Simulation summary

cubic perovskite CsVF3 / PBEsol+D3(BJ)-ATM / θD from elastic constants: 378.4 K